Q: What does ωB97M-V//ωB97X-D3(BJ) give for gaseous La(NH2) (name: amidolanthanum) (remark: not a one-electron transition, so may not be a spectrum's first strong band)?
A: The La 6s share of the orbital emptied by vertical ionization is 86 %, the La 5d share of the orbital emptied by vertical ionization is 10 % and the root-mean-square radius of the orbital emptied by vertical ionization is 2.5 Å.